Computed values

S substituting for Si at the (114)[1-10] symmetric tilt grain boundary in C11b WSi2, substituting on the most compressed Si site, one solute atom per 0.82 nm² | r2SCAN (remark: not checked against measurements) | segregation energy from a substitutional site in bulk WSi2 (negative if bound) -0.57 eV